the aqueous oxidation of the Si-Si bond of Si(SiH3)(NH2)(OH)-SiH3 (a cluster model of silicon with nitrogen) by HO2⁻ (reactants plus 3 explicit H2O, etchant conc. 1 M, multistep oxidative route) was studied in ωB97M-V/SMD//B3LYP-D4 (remark: this method missed its lab check), where its complexation free energy at 25 °C (reactant complex minus separated reactants) equals -3.5 kJ/mol, its first transition-state free energy referenced to the reactants at infinite separation (silicon–oxygen bond formation, 25 °C) equals 20.8 kJ/mol, its free energy ΔG of the reaction intermediate referenced to infinitely separated reactants (adduct, 25 °C) equals 1.0 kJ/mol, its free energy of the second transition state (Si–O bond forming, Si–Si and O–O bonds breaking, hydrogen transfer) with respect to the isolated reactants at 25 °C equals 17.0 kJ/mol and its relative free energy of the product complex (PC) at 25 °C, with the sum of the isolated reactants set to zero equals -550.3 kJ/mol.